Simulation summary

AlCo2 (space group P63/mmc), lattice fixed to that of Pd2Al by BEEF-vdW => density of states within about 0.2 eV of the Fermi energy 2.062 states/eV per atom, spin polarisation near the Fermi level -78.64 %, largest atomic spin magnetic moment 1.730 Bohr magnetons